DFT results

Q: What does PBE0 give for WSTe (P-3m1, #164)?
A: The computed minimum vertical band gap is 2.781 eV.

Q: What does GFN1-xTB (tight binding) give for SnSi<sub>6</sub>C<sub>7</sub> (R3m, #160) (-2.25% uniaxial strain along [0001])?
A: The computed minimum vertical band gap is 2.755 eV.